crystal, case, method, remark, result
a-In-Ga-Zn-O (In:Ga:Zn = 5:1:6) containing an Cl_i defect, "charge -1, as a chloride ion, with Cl bonded to Zn at 2.45 Å, Zn at 2.53 Å, In at 2.63 Å, In at 2.75 Å", r2SCAN meta-GGA, a learned potential made the glass, "maximum harmonic wavenumber ν̃_max of the defect atoms, host held fixed 258 cm⁻¹; Bader charge q_Bader of that Cl -0.68 e"
2H-stacked MoS2 (P63/mmc) in which tantalum substitutes for 3.12% of the molybdenum atoms (impurity density 5.8×10²⁰ cm⁻³), "layered bulk crystal, periodic neutral dopants, pristine r2SCAN+rVV10 cell, no SOC", TASK on r²SCAN+rVV10 geometries, the same calculation in HSE06 missed its lab check, "c-axis optical effective mass of the pure host with the Fermi level rigidly shifted to give the same hole density 1.05 m0; optical (conductivity) effective mass of holes normal to the c axis (undoped host, RBA, same carrier density) 0.727 m0"
aqueous SiH(OH)-SiH2 in the ring SiH(OH)(SiH2)5, before any attack on the bond shown by the dash, B3LYP-D4/C-PCM, -, distance between the central Si and the leaving Si 2.347 Å
(101)-oriented alpha-cristobalite SiO2 with 4.9 Q3 Si-OH surface sites per nm², "band of the O-H stretch of weakly hydrogen-bonded OH bonded to Si (the higher in wavenumber of 2 such; 2 modes per cell) at the reacting site before the step O-SiMe3* + HfCl4 → O-HfCl3* + SiMe3Cl (earlier: SiMe3(NMe2) binds at O-H and loses NMe2 as HNMe2), 1.6 nm² surface cell", DFT (PBEsol), not checked against measurements, IR intensity per cell with the field normal to the surface 0.4 km/mol